Simulation summary

compound; symmetry; case; method; remark; isotropic ⁷⁵As hyperfine coupling a [MHz]; axial ⁷⁵As hyperfine coupling b (A∥ = a + 2b) [MHz]
zincblende GaAs; F4̄3m, no. 216; antisite Ga on the As sublattice adjacent to an As vacancy, charge 0, spin 1/2, about C1 symmetry, nucleus: As with 4 Ga at 2.45 to 2.47 Å, 4.21 Å from the atom with the most spin; PBEsol on HSE06 geometries; "the isotropic part lacks core polarization; in a test radical the isotropic part was over 25% off the all-electron value"; 21.9; 7.43